With DFT-r2SCAN, we obtain for CuPt-ordered InSb₀.₅As₀.₅ (R3m, no. 160) a transmittance of daylight through a film 200 nm thick of 0.00 %, a plasmonic quality −ε1/ε2 at 555 nm of 0.00, a reflectance at 555 nm of 39 % and a contrast of the reflectance between polarisations at 555 nm of 1 points.